When trigonal CaMg₅P₄ [P3̄m1] is calculated with MS1, the calculated smallest valence-to-conduction band gap at the same k-point is 2.770 eV.